Calculated properties

At the PBEsol level, antipolar orthorhombic (Pbca) Hf0.5Zr0.5O2 with La on 6.25% of the cation sites, Si on 3.12% of the cation sites and compensating vacancies on 1.56% of the O sites (stress-free, one quasi-random Zr15Hf14La2SiO63 cell) (remark: not checked against measurements) shows a relative energy (polar Pca2_1 phase = 0) of -0.2 meV per formula unit.
At the rev-vdW-DF2 level, one Zn atom filling a single Ir vacancy 0.6 Å beneath the Si-terminated (011) facet of IrSi (lattice parameters b < a < c) shows a perpendicular height of zinc measured from the outermost atoms of the clean surface of -0.14 angstrom, a Zn displacement from the ideal lattice site of 0.48 angstrom, a distance between Zn and the closest Si atom of 2.50 angstrom, a distance between Zn and the closest Ir atom of 2.64 angstrom, an atoms-in-molecules (AIM) charge of zinc of 0.35 e and a maximum displacement of the host atoms of 0.35 angstrom.
According to r2SCAN+rVV10//rev-vdW-DF2, the reaction PO* → O* + P* on Rh(211) (remark: the same calculation in rev-vdW-DF2 missed its lab check; the slab's lower magnetic state isn't used) has an Ea from the adsorbed reactant of 1.09 eV.
At the rev-vdW-DF2//r2SCAN+rVV10 level, the reaction O-H* + AlMe2(OiPr) → O-AlMe(OiPr)* + CH4 (AlMe2(OiPr) = isopropoxodimethylaluminium) at a full inhibitor layer of (dimethylamino)trimethylsilane (bound by SiMe3(NMe2) + H* → SiC3H9* + C2H7N; 2.8 per nm²) on a-SiO₂ (4.1 OH/nm²) (supercell area of 1.45 nm²) (remark: not checked against measurements; one patch of a glass that a learned potential made; the slab has a lower form) shows an apparent activation energy relative to the separated reactants of 0.50 eV, a surface reaction barrier starting from the adsorbed state of 1.02 eV, a shift of the transition-state energy by the inhibitor, inhibited less uninhibited surface, each at its best site of 1.52 eV, an energy change of reaction from isolated reactants to adsorbed products of -1.93 eV and an E(separated products) − E(separated reactants) of -1.78 eV.
According to rev-vdW-DF2, the elementary step *SiCl₃N(C(CH₃)(NCH₃))(CH₃) → *SiCl₂N(C(CH₃)(NCH₃))(CH₃) + *Cl over CoSi₂(111) (Si-terminated) (remark: this method missed its lab check; the saddle is mainly another motion than the bond's breaking) has a transition-state level on the energy profile, with the gas-phase reactant as zero of 0.16 eV.
At the r2SCAN+rVV10 level, Ti-substituted Pca2₁ HfO₂, 25% of cation sites (σ = 0, Hf₂₄Ti₈O₆₄ SQS (one configuration), homogeneous P reversal through Pbcm, O anions traversing the metal planes) (remark: not checked against measurements) shows a ferroelectric switching barrier of 119.2 meV per formula unit, an energy of the polarization-reversed state with respect to the starting state, for a fixed dopant arrangement of -2.2 meV per formula unit and a spontaneous polarisation along c, taken as half the switched charge of 71.3 μC/cm2.
According to r2SCAN+rVV10, a short-circuited IrAl(001)/Al₀.₆₇Sc₀.₃₃N(0001)/IrAl(001) capacitor with a wurtzite film and Al-terminated electrodes (8 cation planes thick, ordered alloy with zigzag chains of the rarer cation, CsCl-type IrAl strained to fit the film, abrupt single-domain model, at the interface that the polarization points toward) (remark: not checked against measurements; the electrode is strained by up to 5.7%) has a number of film-to-electrode Al–Al contacts, normalised by interface area of 6.0 per nm², a shortest contact length between film Al and electrode Al atoms of 2.73 angstrom, a ⟨d⟩ of Al(film)–Al(electrode) contacts of 2.79 angstrom, an interfacial Sc–Al contact density (Sc in the film, Al in the electrode) of 4.8 per nm², a minimum distance between Sc in the film and Al in the electrode of 2.95 angstrom and an average length of interfacial contacts between Sc atoms of the film and Al atoms of the electrode of 3.08 angstrom.
At the PBEsol + defect scattering theory level, Ru vacancy in Ru [P63/mmc] shows an isotropic average of the dilute-limit defect resistivity per at.% of 6.86 μΩ cm per at.%.
According to LAK on r2SCAN geometries, beta-Ga₂O₃ (C2/m) containing 1.6×10²¹ sulfur atoms per cubic centimeter in place of 2.78% of its oxygen atoms (periodic array of neutral dopants, site beside 3 Ga (1 of them tetrahedral), at the undoped r2SCAN lattice, no spin-orbit coupling) (remark: not checked against measurements) has a ΔE_CBM (doped minus undoped, host cores aligned) of 0.147 eV, a spectral weight retained by the conduction band edge of 97 % and a S contribution to the conduction band minimum of 1.5 %.
At the LAK on r2SCAN geometries level, a Ga atom (bonded to 4 O at 1.79 to 1.89 Å) in amorphous In-Ga-Zn-O (In:Ga:Zn = 1:3:6) (defect-free, melt-quenched sample 2) (remark: such values missed their lab check; a learned potential made the glass) shows a C_Q (e²qQ/h) of ⁷¹Ga of 20.2 MHz.
According to scalar-relativistic ωB97M-V, the isolated neutral Be–Ag diatomic system (lowest potential curve found, separated-atom asymptote set to zero) (remark: not checked against measurements) has an interatomic potential at 1.5 Å of 2.929 eV, an interatomic potential at 1.6 Å of 1.499 eV, an interatomic potential at 1.8 Å of -0.103 eV and an interatomic potential at 2 Å of -0.758 eV.
At the optB88-vdW//r2SCAN+rVV10 level, the reaction MoO2Cl2 → MoO2Cl* + Cl* on clean a-HfO₂ surface (supercell area of 1.19 nm²) (remark: not checked against measurements; one patch of a glass that a learned potential made; the path is probably at a poor site) shows an energy change of reaction from isolated reactants to adsorbed products of -2.56 eV.
According to RPBE//rev-vdW-DF2, the elementary step CH₃O* + * → HCHO* + H* on θ-CuAl₂(001) with Al termination (remark: not checked against measurements) has a reaction energy with each species adsorbed separately of 0.23 eV.
At the r2SCAN + T-matrix and Boltzmann transport level, the point defect Ga_Si in 3C-SiC (q = -1, n_def = 1 × 10²⁰ cm⁻³, no scattering by free carriers) (remark: this method missed its lab check on dopants that give free carriers; the defect's scattering is probably a little low; may not be converged in the phonon mesh) shows a 300 K lattice thermal conductivity with phonon MFPs boundary-limited to 20 nm of 30.8 W/m-K, a 300 K lattice thermal conductivity with phonon MFPs boundary-limited to 100 nm of 68.8 W/m-K and a 300 K lattice thermal conductivity with phonon MFPs boundary-limited to 1000 nm of 120 W/m-K.
At the r2SCAN+rVV10 level, a ferroelectric o-phase (Pca21) Hf₀.₅Zr₀.₅O₂ (001) layer between two grounded Mo (110) contacts (8 cation layers, chemically ordered alloy, body-centered cubic Mo strained into lattice match with the film, sharp-interface monodomain model, P relative to Fm-3m fluorite, top-interface N excess of 1/2 per terminating cation, polarized from bottom to top) (remark: not checked against measurements) shows a change in electron barrier height at the top interface relative to the stoichiometric interface of 0.18 eV.
At the rev-vdW-DF2 level, decomposition of adsorbed Rh(CH₂CHCH₂)₂(CH₂CHCH) to adsorbed Rh(CH₂CHCH₂)₂ and adsorbed CH₂CHCH on Al/Rh-terminated RhAl(110) (remark: this method puts whole depositions too far uphill) shows a reaction energy with each species adsorbed separately of -0.23 eV.